Computed values

Task: estimate the r²SCAN+rVV10 result for ClF3 adsorbed on Cl-terminated Ge(100)-(2×1) with one Cl per dimer atom (coverage 0.78 per nm², intact) (remark: at best metastable, as a reacted form is lower in r2SCAN+rVV10).
Answer: shortest Cl(ads)–Cl(surf) bond 2.71 Å and largest change in chlorine-fluorine bond length on adsorption 0.142 Å